## wurtzite AlN (#186), calcium-vacancy pair (Ca<sub>Al</sub>–Va<sub>N</sub>), charge +1, spin 1/2, about Cs symmetry, nucleus: Al with 3 N at 1.82 to 1.84 Å, 3.75 Å from the atom with the most spin
DFT-HSE06 results
remark: the isotropic part lacks core polarization
smallest-magnitude principal value of the ²⁷Al hyperfine tensor: -2.45 MHz
intermediate-magnitude principal value of the ²⁷Al hyperfine tensor: -9.24 MHz
aluminum-27 A-tensor principal value with the largest magnitude: -9.28 MHz

## monoclinic HfO<sub>2</sub> (#14), aluminum-lithium pair (Al<sub>Hf</sub>–Li<sub>i</sub>), charge +1, spin 1/2, about C1 symmetry, nucleus: Al with 5 O at 1.82 to 1.95 Å and 1 Li at 2.41 Å, part of the defect, 1.9 Å from the atom with the most spin
DFT-HSE06 results
remark: the isotropic part lacks core polarization
smallest-magnitude principal value of the ²⁷Al hyperfine tensor: -10.5 MHz
intermediate-magnitude principal value of the ²⁷Al hyperfine tensor: -12.4 MHz
aluminum-27 A-tensor principal value with the largest magnitude: -13.1 MHz